First-principles data

According to PBEsol, a (112̄0)-oriented film of Pt₂ZnGe₂ (about 9 Å thick (on the ordered crystal's own axes), with Ni for the outermost Pt) has a density of states within about 0.2 eV of the Fermi level of 0.390 states/eV per atom. According to vdW-DF2, a V₂CrMn(110) slab (Fm3̄m, cubic) (4.0 Å film) has a density of states within about 0.2 eV of the Fermi level of 1.450 states/eV per atom. At the WC level, Pt₂NiSi₄ (R3̄m, rhombohedral) shows a density of states within about 0.2 eV of the Fermi level of 0.349 states/eV per atom. At the PBEsol level, a fluorite protactinium dioxide(311) slab (8.1 Å film) shows a density of states within about 0.2 eV of the Fermi level of 1.423 states/eV per atom. At the HSE06 level, Mg₃Ni₂In₂ (R3̄m, rhombohedral) shows a density of states within about 0.2 eV of the Fermi level of 0.250 states/eV per atom. According to PBEsol, Ti₂Mo₂Ru (I4/mmm, tetragonal) has a density of states within about 0.2 eV of the Fermi level of 0.481 states/eV per atom, a shear modulus (Hill average) of 110.7 GPa, a Young's modulus (Hill average) of 284.7 GPa, an elastic constant C11 of 429.9 GPa, an elastic constant C12 of 113.7 GPa and an elastic constant C13 of 128.3 GPa. According to vdW-DF3-opt2, Hf2Mo2C3 (C2/m) has a density of states within about 0.2 eV of the Fermi level of 0.428 states/eV per atom. According to LDA, a hexagonal UPt₃(0001) slab (9.9 Å film) has a density of states within about 0.2 eV of the Fermi level of 1.900 states/eV per atom, a spin polarisation near the Fermi level of 75.67 % and a largest spin moment on one atom of 1.518 μB. According to r2SCAN+SOC, a LuAuSi(112̄0) slab (P6̄m2, hexagonal) (4.3 Å film) (remark: doubtful) has a density of states within about 0.2 eV of the Fermi level of 0.768 states/eV per atom. According to HISS, MoNi8 (I4/mmm) has a density of states within about 0.2 eV of the Fermi level of 0.500 states/eV per atom. At the PBEsol+SOC level, PuPt (Cmcm, orthorhombic) shows a density of states within about 0.2 eV of the Fermi level of 3.137 states/eV per atom, a largest spin moment on one atom of 4.620 μB and a largest orbital moment on one atom, in size of 2.629 μB. At the r2SCAN+rVV10 level, a HfCoSi(100) slab (I4/mmm, tetragonal) (9.2 Å film) shows a density of states within about 0.2 eV of the Fermi level of 0.691 states/eV per atom. At the r²SCAN level, a (100)-oriented film of LaZnAs₂ (about 8 Å thick (on the ordered crystal's own axes), with Ag for the outermost Zn) shows a density of states within about 0.2 eV of the Fermi level of 0.504 states/eV per atom. According to BEEF-vdW, an YRh₂Zn₄(100) slab (P4₂/mnm, tetragonal) (11.0 Å film) has a density of states within about 0.2 eV of the Fermi level of 0.358 states/eV per atom. According to OFR2, HfPdCu (P4/mmm, tetragonal) has a density of states within about 0.2 eV of the Fermi level of 0.444 states/eV per atom. According to r2SCAN+rVV10, CrIr₄ (I4/m, tetragonal) has a density of states within about 0.2 eV of the Fermi level of 0.904 states/eV per atom.